First-principles data

Task: estimate the HSE06 result for a Ni atom occupying a Si lattice site in 4H-SiC (4H polytype, charge -2, spin 1, on the hexagonal site of Si, about C3v symmetry, nucleus: Si with 4 C at 1.82 to 1.91 Å, 3.1 Å from the atom with the most spin, mean of 3 alike) (remark: the isotropic part lacks core polarization).
Answer: ²⁹Si a_iso 3.42 MHz and anisotropic part b of the silicon-29 hyperfine interaction (where A∥ = a + 2b) -0.70 MHz

Task: estimate the HSE06 result for Ni on Si's site in diamond cubic Si (Fd-3m) (charge -1, spin 1/2, about Cs symmetry, nucleus: Si with 4 Si at 2.35 to 2.40 Å, 3.64 Å from the atom with the most spin, mean of 4 alike) (remark: not the lowest state that a search found; the ground state is unsure; the isotropic part lacks core polarization).
Answer: ²⁹Si a_iso -19.3 MHz and anisotropic part b of the silicon-29 hyperfine interaction (where A∥ = a + 2b) -2.18 MHz

Task: estimate the r2SCAN on HSE06 geometries result for a Pt atom occupying a Si lattice site in α-quartz SiO₂ (No. 154) (charge 0, spin 1, about C2 symmetry, nucleus: Si with 4 O at 1.61 to 1.63 Å, 3.17 Å from the atom with the most spin, mean of 2 alike) (remark: the isotropic part lacks core polarization).
Answer: ²⁹Si a_iso 5.43 MHz and anisotropic part b of the silicon-29 hyperfine interaction (where A∥ = a + 2b) -0.31 MHz

Q: What does HSE06 give for Fe on Si's site in β-Si3N4 (P63/m) (charge -2, spin 2, about Cs symmetry, nucleus: Si with 4 N at 1.65 to 1.75 Å, 3.08 Å from the atom with the most spin) (remark: the isotropic part lacks core polarization)?
A: The ²⁹Si a_iso is -0.83 MHz and the anisotropic part b of the silicon-29 hyperfine interaction (where A∥ = a + 2b) is -0.40 MHz.